Calculated properties

monoclinic B2CaMoO6 in C2/c, #15 by r²SCAN+U (remark: has imaginary modes) -> wavenumber of the most imaginary phonon mode -231 1/cm, largest phonon frequency in the Brillouin zone 1460 1/cm, frequency of the uppermost LO branch as q → 0 1460 1/cm
cubic barium bismuth oxide in Fm-3m, #225 by r2SCAN (remark: has imaginary modes) -> wavenumber of the most imaginary phonon mode -130 1/cm
cubic Co4Ge13Y3 in Pm-3n, #223 by r2SCAN (remark: has imaginary modes) -> wavenumber of the most imaginary phonon mode -86 1/cm, largest phonon frequency in the Brillouin zone 283 1/cm
trigonal CaIrLaO6 in P-31c, #163 by r2SCAN (remark: has imaginary modes) -> wavenumber of the most imaginary phonon mode -35 1/cm
tetragonal BaLaMgO6Ru in I-4, #82 by r2SCAN (remark: has imaginary modes) -> wavenumber of the most imaginary phonon mode -44 1/cm, largest phonon frequency in the Brillouin zone 728 1/cm
monoclinic IrLaO4 in P21/c, #14 by r2SCAN (remark: has imaginary modes) -> wavenumber of the most imaginary phonon mode -23 1/cm
rhombohedral Be2F8PbTl2 in R-3m, #166 by r²SCAN+rVV10 (remark: has imaginary modes) -> wavenumber of the most imaginary phonon mode -46 1/cm, largest phonon frequency in the Brillouin zone 879 1/cm, frequency of the uppermost LO branch as q → 0 879 1/cm
orthorhombic F5InNb in Imma, #74 by r²SCAN+rVV10 (remark: has imaginary modes) -> wavenumber of the most imaginary phonon mode -114 1/cm, largest phonon frequency in the Brillouin zone 651 1/cm, frequency of the uppermost LO branch as q → 0 651 1/cm